{"formula": "MgZnO2", "sg": "Pmc21", "case": "interstitial Co, an ordered alloy", "xc": "r²SCAN with HSE06 band edges", "remark": "a lower state may be missing; less sure for a partly filled d or f shell; the host's gap may be too narrow", "transition level above valence band (+1/0) [eV]": 3.73, "transition level below conduction band (+1/0) [eV]": 0.13}
{"formula": "Al3 N4 Y1", "sg": "Cm, No. 8", "case": "barium at the yttrium position (Ba(Y)), ordered alloy", "xc": "hybrid DFT (HSE06)", "remark": "the host's gap may be too narrow; not checked against measurements", "transition level above valence band (+1/0) [eV]": 0.93, "transition level below conduction band (+1/0) [eV]": 2.80, "transition level above valence band (0/-1) [eV]": 1.37, "transition level below conduction band (0/-1) [eV]": 2.36}
{"formula": "an extra Au atom in amorphous HfO2", "case": "mean over cells' lowest sites", "xc": "r²SCAN+rVV10 on r²SCAN geometries", "remark": "not checked against measurements; a learned potential made the glass", "transition level above valence band (+3/+1) [eV]": 0.59, "transition level above valence band (+1/-1) [eV]": 2.47}
{"formula": "ordered ZnSe₀.₂₅S₀.₇₅", "sg": "P-43m, No. 215", "case": "copper interstitial defect (Cuᵢ), ordered alloy", "xc": "HSE06 + a hydrogenic model with r²SCAN's band mass", "remark": "a lower state may be missing; less sure for a partly filled d or f shell; the host's gap may be too narrow; this method missed its lab check", "transition level above valence band (+1/0) [eV]": 3.00, "transition level below conduction band (+1/0) [eV]": 0.03}
{"formula": "zinc blende Si₀.₅Ge₀.₅", "case": "silicon-site vacancy paired with phosphorus at the silicon position (V(Si)–P(Si)), alloy with ordered site occupancy, spin-only moment 2 μ_B at charge state -1, 1 μ_B at charge state -2", "xc": "HISS", "remark": "the same atoms are lower as another defect; the spin is unsure; this method missed its lab check", "transition level above valence band (-1/-2) [eV]": 1.13, "transition level below conduction band (-1/-2) [eV]": 0.22}
{"formula": "4H-SiC", "sg": "P63mc", "case": "vacancy of C next to a vacancy of Si, in its lowest form at each charge", "xc": "hybrid DFT (HSE06)", "remark": "the spin is unsure; its two charges lie on unlike sites or axes; not checked against measurements", "transition level above valence band (0/-1) [eV]": 2.00, "pressure coefficient of the transition level's height above the valence band (0/-1) [meV/GPa]": 6, "pressure coefficient of the transition level's depth below the conduction band (0/-1) [meV/GPa]": -3}
{"formula": "hexagonal La2O3", "sg": "P-3m1", "case": "Li on La's site", "xc": "r²SCAN with HSE06 band edges", "remark": "r2SCAN misplaces the host's 4f levels; the host's gap may be too narrow; the carriers probably lie mostly on the host's atoms", "transition level above valence band (0/-2) [eV]": 1.36, "transition level below conduction band (0/-2) [eV]": 3.92}
{"formula": "ordered In₀.₂₅Al₀.₇₅P", "sg": "P-43m, No. 215", "case": "germanium at the aluminum position (Ge(Al)), ordered alloy", "xc": "DD-RSH-CAM", "remark": "a lower state may be missing; a charge may not be stable; this method missed its lab check", "transition level above valence band (0/-1) [eV]": 2.54, "transition level below conduction band (0/-1) [eV]": 0.01}
{"formula": "Hf1 O4 Si1", "sg": "I4₁/amd, No. 141", "case": "platinum interstitial defect (Ptᵢ)", "xc": "DD-RSH-CAM", "remark": "a lower state may be missing; spin-orbit coupling matters here, and is left out; less sure for a partly filled d or f shell; this method missed its lab check", "transition level above valence band (+2/+1) [eV]": 4.02, "transition level below conduction band (+2/+1) [eV]": 4.87, "transition level above valence band (+1/0) [eV]": 4.32, "transition level below conduction band (+1/0) [eV]": 4.58, "transition level above valence band (0/-2) [eV]": 6.33, "transition level below conduction band (0/-2) [eV]": 2.57}
{"formula": "Ga1 N1", "case": "gallium-site vacancy paired with zinc at the gallium position (V(Ga)–Zn(Ga)), total magnetic moment 2 μB for q = -2 and 1 μB for q = -3, metastable configuration at q = -3", "xc": "DFT (r2SCAN)", "remark": "the pair isn't bound at some charges; this method missed its lab check", "transition level above valence band (-2/-3) [eV]": 1.73, "transition level below conduction band (-2/-3) [eV]": 0.64}
{"formula": "tetragonal BaTiO₃", "case": "potassium at the barium position (K(Ba))", "xc": "r²SCAN with HSE06 band edges", "remark": "the perfect host is probably unstable at 0 K; the host's gap is unsure; the carriers probably lie mostly on the host's atoms; this method missed its lab check", "transition level above valence band (+1/-1) [eV]": 0.30, "transition level below conduction band (+1/-1) [eV]": 3.00}
{"formula": "MgZn7Se8", "sg": "F-43m", "case": "Pt on Zn's site, an ordered alloy, on the 4b site with 4 Se neighbours at a mean 2.47 Å", "xc": "hybrid DFT (HSE06)", "remark": "spin-orbit coupling matters here, and is left out; less sure for a partly filled d or f shell; the host's gap may be too narrow", "transition level above valence band (+1/0) [eV]": 0.66, "transition level below conduction band (+1/0) [eV]": 1.84, "transition level above valence band (0/-1) [eV]": 1.63, "transition level below conduction band (0/-1) [eV]": 0.86}
{"formula": "YAG (Y₃Al₅O₁₂)", "case": "lithium at the aluminum position (Li(Al)), at the 24d position, 4 × O at ⟨d⟩ = 1.77 Å", "xc": "r²SCAN with HSE06 band edges + a polaron self-interaction correction", "remark": "the host's gap may be too narrow; the carriers probably lie mostly on the host's atoms", "transition level above valence band (-1/-2) [eV]": 2.15, "transition level below conduction band (-1/-2) [eV]": 4.11}
{"formula": "alpha-quartz SiO₂", "sg": "P3₂21, No. 154", "case": "sulfur at the oxygen position paired with arsenic at the silicon position (S(O)–As(Si)), most stable configuration of each charge state", "xc": "hybrid DFT (HSE06)", "remark": "not checked against measurements", "transition level above valence band (+1/0) [eV]": 4.19, "pressure coefficient of the transition level's height above the valence band (+1/0) [meV/GPa]": 120, "pressure coefficient of the transition level's depth below the conduction band (+1/0) [meV/GPa]": -15}
{"formula": "C1 N4 Si2", "sg": "Aea2, No. 41", "case": "ruthenium at the silicon position (Ru(Si))", "xc": "hybrid DFT (HSE06)", "remark": "less sure for a partly filled d or f shell; the carriers may be the host's own; a charge may not be stable; the host's gap may be too narrow", "transition level above valence band (-1/-2) [eV]": 4.37, "transition level below conduction band (-1/-2) [eV]": 1.41, "transition level above valence band (-2/-3) [eV]": 5.40, "transition level below conduction band (-2/-3) [eV]": 0.38}
{"formula": "monoclinic HfO₂", "case": "hydrogen interstitial defect paired with silicon at the hafnium position (Hᵢ–Si(Hf)), total magnetic moment 1 μB for q = 0 and 0 μB for q = -1", "xc": "DD-r²SCAN", "remark": "one charge is never the lowest (negative U)", "transition level above valence band (0/-1) [eV]": 2.83, "transition level below conduction band (0/-1) [eV]": 3.75}